cubic Au3Sn [Fm-3m, No. 225] was studied in PBEsol, where its cell volume per atom equals 19 Å^3/atom.
orthorhombic ZrCoGe [Pnma, No. 62] ([010] axis strained uniaxially by -2%) was studied in PBEsol, where its cell volume per atom equals 15 Å^3/atom.
orthorhombic Sb2O2Se [Immm, No. 71] (under 0.5 GPa) was studied in PET-OMAD-S (machine-learned potential), where its cell volume per atom equals 20 Å^3/atom.
Within r2SCAN, monoclinic MnRh2WO8 [P2/m, No. 10] is found to have a cell volume per atom of 11 Å^3/atom.
LaTaN2O [Fmmm] (-3% uniaxial strain along [100]) was studied in HSE06, where its cell volume per atom equals 13 Å^3/atom.
tetragonal Au2InBi [P4/mmm, No. 123] ([100] axis strained uniaxially by -0.75%) was studied in PBEsol, where its cell volume per atom equals 24 Å^3/atom.
monoclinic TiMoReTe6 [Cm, No. 8] was studied in r²SCAN+rVV10, where its cell volume per atom equals 26 Å^3/atom.
Within MACE-MPA-0 (machine-learned potential), orthorhombic Ta5Os [Cmmm, No. 65] is found to have a cell volume per atom of 17 Å^3/atom.
Within PBEsol, Ti2InN [P63/mmc] is found to have a cell volume per atom of 14 Å^3/atom.
trigonal Mo2WSi3C6 [P3m1, No. 156] was studied in vdW-DF3-opt1, where its cell volume per atom equals 12 Å^3/atom.
tetragonal BaAu2Al2 [P4/nmm, No. 129] (under 0.5 GPa) was studied in PBEsol, where its cell volume per atom equals 22 Å^3/atom.
Within r2SCAN, orthorhombic InSc3N4 [Imm2, No. 44] is found to have a cell volume per atom of 14 Å^3/atom.